Sr2HfTiO6 (space group Amm2, #38), (001) biaxial strain, ε = -1.5% / DFT-r2SCAN / E_strain: 6.364 meV per atom / mean biaxial stress (tension positive): -5.278 GPa